Calculated properties

When orthorhombic InLaO3 (space group No. 62) is calculated with PBEsol, the formation energy is -2.57 eV per atom.